| Formula | System | Method | Remark | Apparent activation barrier, referenced to the gas-phase reactant [eV] |
|---|---|---|---|---|
| dissociation of adsorbed NH3 to adsorbed NH2 and H on Rh(211) with 1.7 preadsorbed acetylacetonate ligands per nm² | 1.78 nm² cell, acac: acetylacetonate | RPBE//rev-vdW-DF2 | any barrier to entering the layer is left out | 0.39 |
| decomposition of surface-bound CH3OH to surface-bound CH2OH and H on Ir(211) with 1.8 coadsorbed CH2CHCH2 per nm² | simulation cell of 1.09 nm² in the surface plane | optB88-vdW//rev-vdW-DF2 | the same calculation in rev-vdW-DF2 missed its lab check on clean surfaces' barriers; any barrier to entering the layer is left out | -0.18 |
| decomposition of surface-bound CH3CH(CH3)OH to surface-bound CH3CH(CH3)O and H on Ru(0001) with 5.9 coadsorbed CH3 per nm² | simulation cell of 1.02 nm² in the surface plane | optB88-vdW//rev-vdW-DF2 | the same calculation in rev-vdW-DF2 missed its lab check on clean surfaces' barriers; any barrier to entering the layer is left out | -0.23 |
| reaction Co(Me-amd)2* → Co(Me-amd)* + Me-amd* on Co/Si-terminated CoSi(100) precovered with 14.1 Si per nm² | 1.56 nm² cell, Me-amd: N,N'-dimethylacetamidinate | r²SCAN+rVV10//rev-vdW-DF2 | the same calculation in rev-vdW-DF2 missed its lab check on clean surfaces' barriers; the barrier may be far too high, as the path may not begin at the reactant's lowest pose; the surface itself rearranges; the energy of spin polarization is rev-vdW-DF2's; the saddle is mainly another motion than the bond's breaking; the slab's lower magnetic state isn't used; may be bound too weakly, as this method favours another spin; DFT didn't follow the whole path | -2.61 |
| reaction MoHCp(CO)3* → MoHCp(CO)2* + CO* on Mo(110) precovered with 9.1 CO per nm² | simulation cell of 1.75 nm² in the surface plane | optB88-vdW//rev-vdW-DF2 | the same calculation in rev-vdW-DF2 missed its lab check on clean surfaces' barriers; the saddle has no imaginary mode on a rigid slab; any barrier to entering the layer is left out | -3.85 |
| reaction Ti(CH3)2Cp2* → Ti(cyclo[CCHCHCHCH])(CH3)2(Cp)* + H* on Si-terminated C54-TiSi2(111) precovered with 5.5 I per nm² | simulation cell of 1.82 nm² in the surface plane | RPBE//rev-vdW-DF2 | the surface itself rearranges; the layer rearranges into a higher form than its reference, and a lower one may exist | 3.38 |
| AlCl3* → AlCl2* + Cl* step on an Al3Sc(111) slab with Al/Sc termination and 2.5 Me-amd per nm² already adsorbed | 2.03 nm² cell, Me-amd: N,N'-dimethylacetamidinate | rev-vdW-DF2 | this method missed its lab check on clean surfaces' barriers; the saddle has no imaginary mode on a rigid slab; the layer rearranges into a higher form than its reference, and a lower one may exist | -1.39 |